[r2SCAN+rVV10] α-quartz SiO2(10-10) with 7.6 vicinal silanols per nm², etch step (*O)3Si(OH) + HF(g) → (*O)3SiF + H2O(g) (HF replacing OH), lateral cell size: 1.31 nm²: zero-point energy correction to the barrier relative to the adsorbed reactant = -0.06 eV, zero-point vibrational energy (ZPVE) contribution to the transition state energy relative to isolated reactants = 0.03 eV, ZPE correction to E_ads (before reaction) = 0.09 eV, ZPE correction to the reaction energy (separated reactants → separated products) = 0.00 eV
[r2SCAN+rVV10//rev-vdW-DF2] the reaction CHCHC* → CHC* + CH* on Si-terminated TiSi(210) (axes b < c < a) (remark: the same calculation in rev-vdW-DF2 missed its lab check): reaction barrier measured from the adsorbed reactant = 1.43 eV
[harmonic transition-state theory on optB88-vdW//rev-vdW-DF2] reaction Ru(PhEt)(chd)* → Ru(chd)* + PhEt* on Ru(0001) precovered with 5.0 O per nm², 1.59 nm² cell, PhEt: ethylbenzene, chd: 1,3-cyclohexadiene (remark: the same calculation in rev-vdW-DF2 missed its lab check on clean surfaces' barriers; any barrier to entering the layer is left out; DFT didn't follow the whole path; the saddle is mainly another motion than the bond's breaking; may be too fast, as any rise to the separated fragments isn't counted): common logarithm of the reaction probability per surface collision from the gas phase at 300 °C, layer blocking not included = 0.0
[HSE06 on r2SCAN+rVV10 geometries] monoclinic HfO₂ (P21/c) alloyed with Y and Nb at 6.25% and 6.25% of the metal sites, respectively, fully relaxed, single Hf₂₈Y₂Nb₂O₆₄ SQS (remark: not checked against measurements): computed bandgap energy (counting any defect levels) = 4.6 eV